We ran r2SCAN+rVV10 on TMSCl on clean TaC(100) (adsorbed as the whole molecule, 0.78 per square nanometre) (remark: at best metastable, as a reacted form is lower in r2SCAN+rVV10) and found that its shortest bond from adsorbate Cl to surface Ta is 2.81 Å and its largest change in Si-Cl bond length on adsorption is 0.038 Å.